DFT results

formula, symmetry, theory, result
NbW, Cmmm, r2SCAN, average volume of niobium atoms by Bader partitioning 14.9 Å^3; average volume of tungsten atoms by Bader partitioning 18.6 Å^3
Cs₂CeHo₂Se₆, C2/m, r2SCAN+rVV10, "hole effective mass along a 0.82 mₑ; m*_h,b 0.98 mₑ; out-of-plane hole effective mass (⊥ ab) 38 mₑ"
Rb₂NbOCl₅, I4mm, HSE06, computed direct band gap 3.23 eV; computed energy gap including spin-orbit interaction 3.16 eV
CaLa₂S₂F₄, I4/mmm, r2SCAN, effective mass of conduction electrons within the a–b plane 0.42 mₑ; effective mass of electrons along the crystallographic c axis 2.7 mₑ